Calculated properties

amorphous Al₂O₃ with 7.2 OH per 100 Å² of surface, reaction [C4H10O3P]* + Mo(CO)6 → [C4H10O3P]Mo(CO)5* + CO at a full inhibitor layer of butylphosphonic acid (bound by BuPO3H2 + OH* → PC4H10O3* + H2O; 5.4 per nm²), less one molecule per cell,, slab cell with a surface area of 1.11 nm² / r²SCAN+rVV10 (remark: not checked against measurements; one patch of a glass that a learned potential made; the reference layer relaxed to a lower form; the slab has a lower form) / reaction energy to the adsorbed products, relative to the separated reactants 1.20 eV / ΔE, separated reactants → separated products 1.20 eV